Compound & Symmetry & Theory & Largest atomic spin magnetic moment [μB] \\
\hline
U2N3I3 & Pm & rVV10 & 0.141 \\